Calculated properties

monoclinic HfO2 [P21/c, #14], complex of tantalum at the hafnium position and calcium at the hafnium position, charge 0, spin 1/2, about C1 symmetry, nucleus: Ca with 7 O at 2.25 to 2.37 Å, part of the defect, 2.35 Å from the atom with the most spin by HSE06 (remark: this charge is never the stable one; the isotropic part lacks core polarization) => ⁴³Ca hyperfine tensor eigenvalue of smallest absolute value -7.35 MHz, Ca-43 hyperfine principal value with the intermediate modulus -7.35 MHz, largest principal ⁴³Ca hyperfine interaction constant by absolute value -14.8 MHz
alpha-Al2O3, complex of nitrogen at the oxygen position and calcium at the aluminum position, charge +1, spin 1/2, about C1 symmetry, nucleus: Ca with 5 O at 2.09 to 2.50 Å and 1 N at 2.40 Å, part of the defect, 2.4 Å from the atom with the most spin by HSE06 (remark: this charge is never the stable one; the isotropic part lacks core polarization) => ⁴³Ca hyperfine tensor eigenvalue of smallest absolute value 0.97 MHz, Ca-43 hyperfine principal value with the intermediate modulus 1.33 MHz, largest principal ⁴³Ca hyperfine interaction constant by absolute value 1.49 MHz